First-principles data

Compound  Symmetry  Method  Result
tetragonal Mg5Ag4Au  P4/mmm, No. 123  r2SCAN  Au-site Vzz -3.03 ×10²¹ V/m²; asymmetry parameter η of the Au EFG tensor 0.00; magnitude of the Au quadrupole coupling constant 40.1 MHz; highest Au NQR frequency 20.0 MHz
orthorhombic KNa2AuO2  Pnnm, No. 58  r2SCAN  Au-site Vzz -54.9 ×10²¹ V/m²; asymmetry parameter η of the Au EFG tensor 0.06; magnitude of the Au quadrupole coupling constant 726 MHz; highest Au NQR frequency 363 MHz
orthorhombic SrLaPdAu  Amm2, No. 38  r2SCAN  Au-site Vzz 10.9 ×10²¹ V/m²; asymmetry parameter η of the Au EFG tensor 0.00; magnitude of the Au quadrupole coupling constant 145 MHz; highest Au NQR frequency 72.3 MHz
triclinic Ag3MnBr2Cl6  P-1, No. 2  r2SCAN+U+rVV10  Mn-site Vzz -1.05 ×10²¹ V/m²; asymmetry parameter η of the Mn EFG tensor 0.54; magnitude of the Mn quadrupole coupling constant 8.37 MHz; highest Mn NQR frequency 2.39 MHz; Br-site Vzz 36.8 ×10²¹ V/m²; asymmetry parameter η of the Br EFG tensor 0.78
PtAuSn2  P-3m1  r2SCAN  Pt-site Vzz -8.17 ×10²¹ V/m²; asymmetry parameter η of the Pt EFG tensor 0.00; Au-site Vzz -22.0 ×10²¹ V/m²; asymmetry parameter η of the Au EFG tensor 0.00; magnitude of the Au quadrupole coupling constant 291 MHz; highest Au NQR frequency 145 MHz
Y2Pt2Ga3  C2/m  r2SCAN  Pt-site Vzz 7.97 ×10²¹ V/m²; asymmetry parameter η of the Pt EFG tensor 0.51
trigonal K3IrO5  P3_121, No. 152  r2SCAN  Ir-site Vzz -71.0 ×10²¹ V/m²; asymmetry parameter η of the Ir EFG tensor 0.06; magnitude of the Ir quadrupole coupling constant 1400 MHz; highest Ir NQR frequency 701 MHz
triclinic AuAsTe  P-1, No. 2  r2SCAN+rVV10  Au-site Vzz 29.2 ×10²¹ V/m²; asymmetry parameter η of the Au EFG tensor 0.69; magnitude of the Au quadrupole coupling constant 387 MHz; highest Au NQR frequency 208 MHz
orthorhombic Sr2Pt4Al5  Fmmm, No. 69  r2SCAN  Pt-site Vzz -10.2 ×10²¹ V/m²; asymmetry parameter η of the Pt EFG tensor 0.57
triclinic OsBrCl4  P-1, No. 2  r2SCAN+rVV10  Os-site Vzz -22.1 ×10²¹ V/m²; asymmetry parameter η of the Os EFG tensor 0.19; magnitude of the Os quadrupole coupling constant 459 MHz; highest Os NQR frequency 231 MHz
orthorhombic La2IrSi  Amm2, No. 38  r2SCAN  Ir-site Vzz -30.0 ×10²¹ V/m²; asymmetry parameter η of the Ir EFG tensor 0.22; magnitude of the Ir quadrupole coupling constant 592 MHz; highest Ir NQR frequency 298 MHz; asymmetry parameter η of the Si EFG tensor 0.09
tetragonal Sc2IrPt3Sn4  P-4m2, No. 115  r2SCAN  Ir-site Vzz -12.6 ×10²¹ V/m²; asymmetry parameter η of the Ir EFG tensor 0.00
orthorhombic Hg2CdS3  Cmc2_1, No. 36  r2SCAN+rVV10  Hg-site Vzz 1.14 ×10²¹ V/m²; asymmetry parameter η of the Hg EFG tensor 0.48; magnitude of the Hg quadrupole coupling constant 10.7 MHz; highest Hg NQR frequency 5.53 MHz
Ba2Sr3Zn4  P21/c  r2SCAN  Ba-site Vzz -7.30 ×10²¹ V/m²; asymmetry parameter η of the Ba EFG tensor 0.61; magnitude of the Ba quadrupole coupling constant 41.6 MHz; highest Ba NQR frequency 22.1 MHz
orthorhombic CaIrSn2  Cmcm, No. 63  r2SCAN  Ir-site Vzz -7.70 ×10²¹ V/m²; asymmetry parameter η of the Ir EFG tensor 0.77
Sr2PdIrO6  C2/m  r2SCAN  Ir-site Vzz -19.7 ×10²¹ V/m²; asymmetry parameter η of the Ir EFG tensor 0.18
LaMgPt2Si2  P-3m1  r2SCAN  Pt-site Vzz 19.6 ×10²¹ V/m²; asymmetry parameter η of the Pt EFG tensor 0.00
tetragonal WPt6In  P4/mmm, No. 123  r2SCAN  W-site Vzz -1.24 ×10²¹ V/m²
monoclinic Ag6AuIn2  C2/m, No. 12  r2SCAN  Au-site Vzz -7.99 ×10²¹ V/m²; asymmetry parameter η of the Au EFG tensor 0.19; magnitude of the Au quadrupole coupling constant 106 MHz; highest Au NQR frequency 53.2 MHz
tetragonal SrAu2Te2  I4_1/amd, No. 141  r2SCAN+rVV10  Au-site Vzz -41.5 ×10²¹ V/m²; asymmetry parameter η of the Au EFG tensor 0.19
NaOsAsO6  C2  r2SCAN  Os-site Vzz -16.6 ×10²¹ V/m²; asymmetry parameter η of the Os EFG tensor 0.19; magnitude of the Os quadrupole coupling constant 345 MHz; highest Os NQR frequency 173 MHz
tetragonal Y3IrAu2  P4/mmm, No. 123  r2SCAN  Ir-site Vzz -0.85 ×10²¹ V/m²; asymmetry parameter η of the Ir EFG tensor 0.00; magnitude of the Ir quadrupole coupling constant 16.8 MHz; highest Ir NQR frequency 8.38 MHz; Au-site Vzz 0.39 ×10²¹ V/m²; asymmetry parameter η of the Au EFG tensor 0.00
K4Cu3PdF12  P42/mmc  r2SCAN+U  K-site Vzz 0.70 ×10²¹ V/m²; asymmetry parameter η of the K EFG tensor 0.12; magnitude of the K quadrupole coupling constant 1.01 MHz; highest K NQR frequency 0.508 MHz
monoclinic Pd4Pt3Au  C2/m, No. 12  r2SCAN  Au-site Vzz -0.65 ×10²¹ V/m²; asymmetry parameter η of the Au EFG tensor 0.14; magnitude of the Au quadrupole coupling constant 8.58 MHz; highest Au NQR frequency 4.30 MHz